| Formula | Space group | System | Functional | Remark | Result |
|---|---|---|---|---|---|
| orthorhombic Pca2₁ HfO$_2$ | - | (111)-oriented layer strained biaxially by +3%, whole-crystal polarization flip by way of the tetragonal polymorph | LDA | not checked against measurements; the tetragonal structure is no minimum here, so the path may pass by others | ferroelectric switching barrier 48.0 meV per formula unit; switched charge density along c divided by two (P$_s$) 48.3 μC cm⁻² |
| Nb on W's site in free-standing monolayer WS2 (2H) under 4% biaxial tension | - | - | HSE06 | a lower bound, as the guest's own compounds aren't counted; not checked against measurements | formation energy at q = 0 under tungsten-rich conditions with body-centered cubic niobium as the Nb source -1.22 eV; formation energy at q = 0 under sulfur-rich conditions with body-centered cubic niobium as the Nb source -3.80 eV |
| OH-terminated amorphous Al$_2$O$_3$ (7.2 OH nm⁻²) | - | intact adsorbed CH3F, 0.90 nm⁻² coverage | r²SCAN on r²SCAN+rVV10 geometries | one small patch, and a learned potential made the glass; the surface is metastable, as it has a lower form | adsorption-induced vacuum level shift ΔE$_{vac}$ (relative to the surface without adsorbate) -0.51 eV |
| ZrO$_2$ (polar orthorhombic Pca2₁) doped with Gd on 6.25% of the cation sublattice and charge-balanced by vacancies on 1.56% of O sites | - | fully relaxed, single Zr$_{30}$Gd$_2$O$_{63}$ SQS | r²SCAN+rVV10 | - | effective coordination number of Gd 6.9; average bond length of Gd 2.323 Å; effective coordination number of Zr 6.6; average bond length of Zr 2.143 Å; effective coordination number of O 3.4; average bond length of O 2.148 Å |
| MgO | Fm-3m | P on O's site, charge -1, no free-carrier scattering, 1e20 defects/cm³ | PBEsol (partly with r²SCAN force constants) + T-matrix and Boltzmann transport | the same calculation in r2SCAN missed its lab check on dopants that give free carriers; the defect's scattering is probably a little low | loss of lattice thermal conductivity (LTC) at 300 K 30 %; defect-induced thermal resistivity at 300 K 7.9 m K/kW |
| InGaZnO$_4$ with an amorphous structure | - | In atom (bonded to 5 O; to 6 O without the defect; 3.44 Å from the defect) at interstitial H (charge -1; as H on metal; nearest metals In at 1.8 Å, In at 1.8 Å, Ga at 2.7 Å, Ga at 3.1 Å and In at 3.2 Å) | r²SCAN | such values missed their lab check, which had only other elements; a learned potential made the glass; usually not the lowest form at this charge | C_Q (e²qQ/h) of ¹¹⁵In 142 MHz; electric field gradient asymmetry parameter 0.56 |
| amorphous In-Ga-Zn-O (In:Ga:Zn = 1:2:1) | - | 36 Ga atoms, quenched sample no. 1, free of defects | HSE06 on r²SCAN geometries | such values missed their lab check; a learned potential made the glass | avg. ⁷¹Ga QCC magnitude (C_Q, all sites) 17.6 MHz; mean absolute ⁷¹Ga quadrupolar coupling constant C_Q over the 18 sites coordinated by 4 O atoms 19.5 MHz; mean absolute ⁷¹Ga quadrupolar coupling constant C_Q over the 17 sites coordinated by 5 O atoms 15.4 MHz |
| polar orthorhombic (Pca21) Hf0.5Zr0.5O2 with Ga on 12.5% of the cation sites and compensating vacancies on 3.12% of the O sites | - | stress-free, one quasi-random Hf14Zr14Ga4O62 cell, uniform polarization reversal with oxygen crossing the cation planes, through Pbcm | HSE06 on r²SCAN+rVV10 geometries | not checked against measurements; includes an atom's hop to another site | ferroelectric switching barrier 170.1 meV per formula unit |
| polar Pca2₁ phase of ZrO$_2$ with 3.12 cat.% Ba and 6.25 cat.% Ta | - | stress-free, one Zr$_{29}$Ta$_2$BaO$_{64}$ SQS, monodomain, 1 = long axis, 3 = polarization direction with fluorite as the nonpolar reference | PBEsol | not checked against measurements | piezoelectric stress constant e33 -1.64 C m⁻²; piezoelectric stress constant e31 -1.87 C m⁻²; piezoelectric stress constant e32 -1.81 C m⁻²; piezoelectric stress constant e15 -0.23 C m⁻²; piezoelectric stress constant e24 0.85 C m⁻² |
| gaseous SiClBrI | - | name: bromochloroiodosilyl radical | ωB97M-V//ωB97X-D3(BJ) | - | adiabatic IP 7.47 eV |
| Gd-substituted Pbca ZrO$_2$ (antipolar orthorhombic), Gd/(all cations) = 6.25%, compensating O vacancy site fraction = 1.56% | - | lattice-matched to the polar phase's (001) plane under -1% biaxial strain, own minimum-energy orientation, cation disorder from a single Zr$_{30}$Gd$_2$O$_{63}$ SQS | HSE06 on r²SCAN+rVV10 geometries | not checked against measurements; 4f levels left out | calculated electronic band gap (counting any defect levels) 4.91 eV |
| aluminum nitride | - | tungsten in an interstitial position | r²SCAN | the spin is unsure; a lower state may be missing | no. of unpaired electrons for defect charge +1 1; no. of unpaired electrons for defect charge 0 0.0; W local moment for q = +1 (PAW sphere) 0.71 Bohr magnetons |
| β-gallium oxide | - | oxygen divacancy, lowest formation energy configuration for each q | HSE06 | not checked against measurements | ΔE^f (q = 0, hydrostatic, ΔV/V$_0$ = -1.5%) -94 meV; ΔE^f (q = 0, hydrostatic, ΔV/V$_0$ = +1.5%) 71 meV; ΔE$_{form}$ (-2% biaxial strain, (001) plane, q = 0) -374 meV; ΔE$_{form}$ (+2% biaxial strain, (001) plane, q = 0) 291 meV; change in defect formation energy at -1% strain under uniaxial stress along [100], charge state 0 78 meV; change in defect formation energy at +1% strain under uniaxial stress along [100], charge state 0 -91 meV |
| pre-reaction complex for the gas-phase abstraction reaction Al(C$_2$H$_5$)$_3$ + CH$_3$ → Al(C$_2$H$_4$)(C$_2$H$_5$)$_2$ + CH$_4$ | - | 2S+1 = 2 | ωB97M-V//ωB97X-D3(BJ) | not checked against measurements | enthalpy change from the free reactants at 298 K -64.4 kJ mol⁻¹ |
| indium phosphide | - | tin in an interstitial position, in the lowest-energy configuration along its migration path | r²SCAN | a rival form or path lies close; this method missed its lab check | one third of the trace of the isotropic elastic dipole tensor, Tr(P)/3, in the +2 charge state with the Fermi energy at the valence-band edge (positive if the defect expands the lattice) 15.4 eV |
| dissociation of adsorbed CH$_3$CHCH$_2$ into CH$_3$CHCH* and H* on Si-terminated Mo$_3$Si(110) | - | - | optB88-vdW//rev-vdW-DF2 | the same calculation in rev-vdW-DF2 missed its lab check | activation energy from the adsorbed reactant 0.70 eV; E$_{TS}$ − E(gas-phase reactant) -0.02 eV |
| the reaction dmpd* + O* → CH3C(CH2)CC(CH2)CH3* + OH* on Ru(10-11) | - | dmpd: 2,4-dimethylpentadienyl | optB88-vdW//rev-vdW-DF2 | not checked against measurements | reaction energy with each species adsorbed separately 0.16 eV |
| CH$_3$C(C)CH* → CH$_3$CCH* + C* on Al/Co-terminated CoAl(110) | - | - | r²SCAN+rVV10//rev-vdW-DF2 | the same calculation in rev-vdW-DF2 missed its lab check; the slab's lower magnetic state isn't used | activation energy from the adsorbed reactant 0.56 eV |
| amorphous In-Ga-Zn-O (In:Ga:Zn = 5:1:6) | - | O atom (neighbours Ga at 2.02 Å (which has 4 O), Zn at 2.03 Å (4 O), In at 2.14 Å (5 O), In at 2.15 Å (5 O); 2.39 Å from the defect) at an O vacancy (charge 0; the missing O was bonded to 1 In, 1 Ga and 2 Zn; nearest metals Ga at 1.7 Å, In at 1.8 Å, Zn at 1.9 Å, Zn at 2.8 Å and Zn at 2.9 Å), 1 eV broadening, energies calibrated against the measured ZnO peak | LAK with a full core hole on r²SCAN geometries | such values missed their lab check; a learned potential made the glass | oxygen K-edge photoabsorption onset (defined by σ reaching 0.25 Mb) 531.73 eV; centre of gravity of the oxygen K-edge X-ray absorption spectrum over 528–548 eV 538.39 eV; O K-edge XAS peak position (1st of 3 peaks) 533.6 eV; absorption peak position E$_{peak}$ at the O K edge (peak 2 of 3) 538.1 eV; energy of the 3rd of 3 absorption maxima at the oxygen K edge 545.0 eV |
| reaction C$_2$H$_5$Cl(g) + e⁻ → CH$_2$ClCH$_2$⁺(g, rearranged) + H⁻(g) + e⁻ | - | parent molecule: chloroethane | ωB97M-V//ωB97X-D3(BJ) | not checked against measurements | thermochemical threshold at 0 K 11.09 eV |
| triply Si-backbonded Si dangling-bond defect with additional F close to where Si$_2$N$_2$O meets the (001) face of silicon | - | 1.0 Å from interface 2 on the Si side | HSE06 | one site in one model; the site was built around H, so may be tight; a lower structure may be missing; not checked against measurements | passivation energy relative to F$_2$ molecules (negative if exothermic) with the Fermi level at Si midgap -4.56 eV; ΔE$_{rxn}$ for passivation (HF in, 1/2 H$_2$ out, E$_F$ at Si midgap, neg. = exothermic) -1.65 eV |
| bare Cu2O(111) | - | ordered monolayer of the carboxylic acid C19H38O2 (R-COOH → RCOO* + H*, R = octadecyl, H* on a surface anion), 3.23 molecules per nm², 1 per cell | BEEF-vdW on rev-vdW-DF2 geometries | not checked against measurements; a non-stoichiometric surface may be more stable; protons moved, so the layer isn't quite the equation's product; includes a rearrangement of the surface | average reaction energy per adsorbate (uncoated surface and gas as reference, negative = favourable) -2.59 eV |
| cubic intermetallic IrAl | Pm$\bar{3}$m | substitutional Al on the Ir sublattice paired with a single Ir vacancy | PBEsol | the same calculation in r2SCAN missed its lab check on diffusion in compounds; pairs of vacancies form at almost no cost in this crystal | effective defect formation energy in the stoichiometric compound at 300 °C 2.98 eV |
| V_O with added F near the a-HfO$_2$/a-In$_3$GaZn$_2$O$_8$ interface | - | a-HfO$_2$ side of interface 1, d = 5.1 Å | HISS | one site in one model; the defect moves or rebonds away from this site; a lower structure may be missing; not checked against measurements | dissociation energy for release of a free F atom, E$_F$ = E$_{VBM}$ of a-In$_3$GaZn$_2$O$_8$ 2.84 eV; binding energy of F relative to a free F atom (positive if bound), Fermi level at midgap of amorphous In$_3$GaZn$_2$O$_8$ 4.43 eV; E$_b$(F) at E$_F$ = E$_C$ of a-In$_3$GaZn$_2$O$_8$ (vs. free F atom, E$_b$ > 0 means bound) 6.02 eV |
| Al/F/Al sandwich with fcc (111) leads and an F coverage of 8 atoms/nm² | - | stack order from bottom to top, close-packed directions parallel, twin-related electrodes | r²SCAN | an idealized interface | minimum F-Al distance 1.84 Å |
| wurtzite Al0.75Sc0.25N with La on 8.33% of the cation sites | - | (0001) film at +2% biaxial strain, one quasi-random Al32Sc12La4N48 cell | r²SCAN+rVV10 | this method missed its lab check | thickness-extensional coupling factor squared, k_t² 21.2 % |
| amorphous In-Ga-Zn oxide (In:Ga:Zn = 4:1:1) | - | O atom (bonded to 3 In at 2.08 to 2.17 Å), defect-free, quenched sample 2 | LAK on r²SCAN geometries | such values missed their lab check; a learned potential made the glass | NQCC C_Q for ¹⁷O 3.06 MHz |
| hydrogenated amorphous SiCN with 39 atomic percent hydrogen (simulated as Si$_{36}$N$_{22}$C$_{28}$H$_{54}$) | - | one NH3 molecule | transition-state theory on PBE0-D3(BJ) on r²SCAN+rVV10 geometries | not checked against measurements; the glass is a bond-switching model; uncertain by an order of magnitude or more; a real film may be far more permeable; in some cells a lower path may be missing | log10 of the permeability coefficient in mol/(m·s·Pa) at infinite dilution and 200 °C, median over 5 simulation cells -17.9; log10 of the permeability coefficient in mol/(m·s·Pa) at infinite dilution and 400 °C, median over 5 simulation cells -17.1 |
| reaction Rh(acac)* + O* → Rh* + CH3C(O)2CHC(CH3)O* on Rh(211) | - | acac: acetylacetonate | r²SCAN+rVV10//rev-vdW-DF2 | this method puts whole depositions too far uphill; the slab's lower magnetic state isn't used | reaction energy with each species adsorbed separately 0.66 eV |
| gaseous GaH(OEt) | - | name: ethoxohydridogallium | ωB97M-V without VV10//ωB97X-D3(BJ) | not checked against measurements | isotropic static electronic polarizability 9.84 Å3 |
| wurtzite GaN alloyed with Y at 8.33% of the cation sites | - | (0001) film, in-plane biaxial strain +1%, a single quasi-random Ga$_{44}$Y$_4$N$_{48}$ configuration | r²SCAN+rVV10 | - | average QTAIM atomic charge of Ga 1.65 e; average QTAIM atomic charge of Y 2.01 e; average QTAIM atomic charge of N -1.68 e |
| diamond cubic Si | Fd-3m | Rh on Si's site, net spin 0 μB at charge +1 and 1 μB at charge 0 | r²SCAN + one-dimensional multiphonon theory with HSE06 coupling | the carrier changes its orbital on the way; from an extrapolated curve; other routes probably dominate; such values missed their lab check badly, and real capture can be far faster | direct multiphonon-emission cross section for valence-band hole capture at 300 K, q = 0 1.5e-16 cm² |